1. MgCdZn2O4 (space group I-42m): GW (G₀W₀@r²SCAN) computed energy band gap 2.87 eV
2. Li₃MnTi₂Se₆ (space group P1̄): r2SCAN computed energy band gap 0.40 eV
3. CaMg₂Rh₃O₈ (space group R3m): r2SCAN computed energy band gap 0.00 eV
4. K₄Ce₃PuSe₈ (space group R3̄m): r²SCAN+rVV10 computed energy band gap 0.40 eV
5. Li4FeTaO6 (space group C2): HSE06 computed energy band gap 3.86 eV
6. SrCaTi2N4 (space group P4mm): HSE06 computed energy band gap 1.94 eV
7. usovite-type Ba₂CaCoFe₂F₁₄: r²SCAN+U computed energy band gap 2.24 eV
8. NiZnSi (space group Pnma): HSE06 computed energy band gap 0.00 eV
9. Rb₃AcNp₂S₆ (space group C2/m): HSE06 computed energy band gap 1.71 eV
10. CmAtO5 (space group C2/c): r2SCAN computed energy band gap 0.00 eV
11. Sr₃Ce₂PuN₆ (space group C2/m): r2SCAN computed energy band gap 0.73 eV
12. cubic K₂PtBr₆ (space group Fm3̄m): HSE06 computed energy band gap 1.98 eV
13. SrSn₃Sb₄ (space group Pnma): HSE06 computed energy band gap 0.00 eV
14. PbPtBr₆ (space group C2/c): r²SCAN+rVV10 computed energy band gap 1.75 eV
15. C₁₂H₁₅ClN₄O₇ (space group P1̄): HSE06 computed energy band gap 2.28 eV
16. UOAt (space group P4/nmm): HSE06 computed energy band gap 1.43 eV